First-principles data

Zn3SCl4 (I-4m2, No. 119) by the Bethe-Salpeter equation (on r²SCAN's bands) => lowest singlet exciton binding energy from the Bethe–Salpeter equation 0.462 eV, energy offset ΔE of the lowest optically bright exciton from the lowest singlet state 0.000 meV, total oscillator strength of the lowest bright exciton 1.70 per nm³, lowest bright exciton oscillator strength for optimally polarised light 2.5 per nm³
ScHO (F-43m, No. 216) by the Bethe-Salpeter equation (on r²SCAN's bands) => lowest singlet exciton binding energy from the Bethe–Salpeter equation 0.600 eV, energy offset ΔE of the lowest optically bright exciton from the lowest singlet state 34 meV, total oscillator strength of the lowest bright exciton 16.28 per nm³, lowest bright exciton oscillator strength for optimally polarised light 16.3 per nm³, exciton singlet–triplet splitting 45.8 meV
matlockite lead chlorofluoride by the Bethe-Salpeter equation (on r²SCAN's bands) => lowest singlet exciton binding energy from the Bethe–Salpeter equation 0.291 eV
Ca2SiI6 (R-3) by the Bethe-Salpeter equation (on r²SCAN's bands) => lowest singlet exciton binding energy from the Bethe–Salpeter equation 0.672 eV, energy offset ΔE of the lowest optically bright exciton from the lowest singlet state 0.000 meV, total oscillator strength of the lowest bright exciton 5.37 per nm³, lowest bright exciton oscillator strength for optimally polarised light 8.1 per nm³, exciton singlet–triplet splitting 765.1 meV
(HF)3(NF3) (P1), gap: HSE06 by the Bethe-Salpeter equation (on r²SCAN's bands) => lowest singlet exciton binding energy from the Bethe–Salpeter equation 5.502 eV, energy offset ΔE of the lowest optically bright exciton from the lowest singlet state 0.000 meV, total oscillator strength of the lowest bright exciton 0.28 per nm³, lowest bright exciton oscillator strength for optimally polarised light 0.8 per nm³, exciton singlet–triplet splitting 1857.6 meV
Cs2GeV2O8 (P-3), gap: G0W0 by the Bethe-Salpeter equation (on r²SCAN's bands) => lowest singlet exciton binding energy from the Bethe–Salpeter equation 2.066 eV, energy offset ΔE of the lowest optically bright exciton from the lowest singlet state 112 meV, offset above S1 of the lowest singlet exciton that is not optically dark 112 meV, total oscillator strength of the lowest bright exciton 0.13 per nm³, lowest bright exciton oscillator strength for optimally polarised light 0.2 per nm³, exciton singlet–triplet splitting 375.2 meV
Cs2PdBr4 (cesium tetrabromopalladate(II)) (P4/mmm, No. 123) by the Bethe-Salpeter equation (on r²SCAN's bands) => lowest singlet exciton binding energy from the Bethe–Salpeter equation 2.158 eV, energy offset ΔE of the lowest optically bright exciton from the lowest singlet state 1451 meV, total oscillator strength of the lowest bright exciton 0.32 per nm³, exciton singlet–triplet splitting 563.3 meV
Rb2CeCl6 (Fm-3m) by the Bethe-Salpeter equation (on r²SCAN's bands) => lowest singlet exciton binding energy from the Bethe–Salpeter equation 1.835 eV, energy offset ΔE of the lowest optically bright exciton from the lowest singlet state 298 meV, total oscillator strength of the lowest bright exciton 0.24 per nm³, exciton singlet–triplet splitting 60.7 meV
Na6HSe2F (Fm-3m, No. 225) by the Bethe-Salpeter equation (on r²SCAN's bands) => lowest singlet exciton binding energy from the Bethe–Salpeter equation 0.868 eV, energy offset ΔE of the lowest optically bright exciton from the lowest singlet state 0.000 meV, offset above S1 of the lowest singlet exciton that is not optically dark 0.000 meV, total oscillator strength of the lowest bright exciton 13.02 per nm³, lowest bright exciton oscillator strength for optimally polarised light 13.0 per nm³, exciton singlet–triplet splitting 228.5 meV
kotoite-type magnesium orthoborate, gap: G0W0 by the Bethe-Salpeter equation (on r²SCAN's bands) => lowest singlet exciton binding energy from the Bethe–Salpeter equation 1.470 eV, energy offset ΔE of the lowest optically bright exciton from the lowest singlet state 130 meV, offset above S1 of the lowest singlet exciton that is not optically dark 130 meV, total oscillator strength of the lowest bright exciton 0.13 per nm³, lowest bright exciton oscillator strength for optimally polarised light 0.4 per nm³, exciton singlet–triplet splitting 149.6 meV
MoSBr (F-43m, No. 216), gap: HSE06 by the Bethe-Salpeter equation (on r²SCAN's bands) => lowest singlet exciton binding energy from the Bethe–Salpeter equation 0.316 eV, exciton singlet–triplet splitting 87.3 meV
Sr3Cu2S2F4 (I4/mmm, No. 139) by the Bethe-Salpeter equation (on r²SCAN's bands) => lowest singlet exciton binding energy from the Bethe–Salpeter equation 0.426 eV, energy offset ΔE of the lowest optically bright exciton from the lowest singlet state 0.000 meV, total oscillator strength of the lowest bright exciton 0.68 per nm³, exciton singlet–triplet splitting 45.1 meV
CsMgHF2 (P4/mmm, No. 123) by the Bethe-Salpeter equation (on r²SCAN's bands) => lowest singlet exciton binding energy from the Bethe–Salpeter equation 1.313 eV, energy offset ΔE of the lowest optically bright exciton from the lowest singlet state 0.000 meV, offset above S1 of the lowest singlet exciton that is not optically dark 0.000 meV, total oscillator strength of the lowest bright exciton 3.77 per nm³, lowest bright exciton oscillator strength for optimally polarised light 11.3 per nm³, exciton singlet–triplet splitting 1117.0 meV
KCaCeSbO6 (R3, No. 146) by the Bethe-Salpeter equation (on r²SCAN's bands) => lowest singlet exciton binding energy from the Bethe–Salpeter equation 1.222 eV, energy offset ΔE of the lowest optically bright exciton from the lowest singlet state 371 meV, total oscillator strength of the lowest bright exciton 0.15 per nm³, exciton singlet–triplet splitting 14.8 meV
K2PtTe2 (Immm), gap: HSE06 by the Bethe-Salpeter equation (on r²SCAN's bands) => lowest singlet exciton binding energy from the Bethe–Salpeter equation 0.413 eV, energy offset ΔE of the lowest optically bright exciton from the lowest singlet state 395 meV
Rb2Mg2Cr3O12 (P213, No. 198) by the Bethe-Salpeter equation (on r²SCAN's bands) => lowest singlet exciton binding energy from the Bethe–Salpeter equation 2.614 eV, offset above S1 of the lowest singlet exciton that is not optically dark 195 meV
Rb2CuTaSe4 (Fddd, No. 70) by the Bethe-Salpeter equation (on r²SCAN's bands) => lowest singlet exciton binding energy from the Bethe–Salpeter equation 0.651 eV, energy offset ΔE of the lowest optically bright exciton from the lowest singlet state 92 meV, offset above S1 of the lowest singlet exciton that is not optically dark 0.000 meV, total oscillator strength of the lowest bright exciton 0.20 per nm³, lowest bright exciton oscillator strength for optimally polarised light 0.6 per nm³, exciton singlet–triplet splitting 204.2 meV
Ba3MgTa2O9 (barium magnesium tantalate) (P-3m1, No. 164), gap: G0W0 by the Bethe-Salpeter equation (on r²SCAN's bands) => lowest singlet exciton binding energy from the Bethe–Salpeter equation 0.786 eV, energy offset ΔE of the lowest optically bright exciton from the lowest singlet state 283 meV, offset above S1 of the lowest singlet exciton that is not optically dark 118 meV, total oscillator strength of the lowest bright exciton 1.43 per nm³, lowest bright exciton oscillator strength for optimally polarised light 2.1 per nm³, exciton singlet–triplet splitting 220.6 meV
MgBAsO4 (Pnma, No. 62) by the Bethe-Salpeter equation (on r²SCAN's bands) => lowest singlet exciton binding energy from the Bethe–Salpeter equation 1.348 eV, energy offset ΔE of the lowest optically bright exciton from the lowest singlet state 0.000 meV, offset above S1 of the lowest singlet exciton that is not optically dark 0.000 meV, total oscillator strength of the lowest bright exciton 1.10 per nm³, lowest bright exciton oscillator strength for optimally polarised light 3.3 per nm³, exciton singlet–triplet splitting 1080.1 meV
KSbO2 (Pbcm, No. 57) by the Bethe-Salpeter equation (on r²SCAN's bands) => lowest singlet exciton binding energy from the Bethe–Salpeter equation 1.004 eV, energy offset ΔE of the lowest optically bright exciton from the lowest singlet state 0.000 meV, offset above S1 of the lowest singlet exciton that is not optically dark 0.000 meV, total oscillator strength of the lowest bright exciton 1.66 per nm³, lowest bright exciton oscillator strength for optimally polarised light 5.0 per nm³, exciton singlet–triplet splitting 345.7 meV
CaSi2B2O8 (Pnma), gap: G0W0 by the Bethe-Salpeter equation (on r²SCAN's bands) => lowest singlet exciton binding energy from the Bethe–Salpeter equation 0.968 eV, offset above S1 of the lowest singlet exciton that is not optically dark 151 meV, exciton singlet–triplet splitting 150.5 meV
Ge2BrCl7 (Pm, No. 6) by the Bethe-Salpeter equation (on r²SCAN's bands) => lowest singlet exciton binding energy from the Bethe–Salpeter equation 1.923 eV, energy offset ΔE of the lowest optically bright exciton from the lowest singlet state 843 meV, exciton singlet–triplet splitting 434.9 meV
S3O8 (Cm, No. 8), gap: G0W0 by the Bethe-Salpeter equation (on r²SCAN's bands) => lowest singlet exciton binding energy from the Bethe–Salpeter equation 3.363 eV, energy offset ΔE of the lowest optically bright exciton from the lowest singlet state 0.000 meV, offset above S1 of the lowest singlet exciton that is not optically dark 0.000 meV, total oscillator strength of the lowest bright exciton 0.38 per nm³, lowest bright exciton oscillator strength for optimally polarised light 1.1 per nm³, exciton singlet–triplet splitting 1052.7 meV
SrHCl (P4/nmm) by the Bethe-Salpeter equation (on r²SCAN's bands) => lowest singlet exciton binding energy from the Bethe–Salpeter equation 0.537 eV, energy offset ΔE of the lowest optically bright exciton from the lowest singlet state 0.000 meV, total oscillator strength of the lowest bright exciton 0.83 per nm³, exciton singlet–triplet splitting 407.8 meV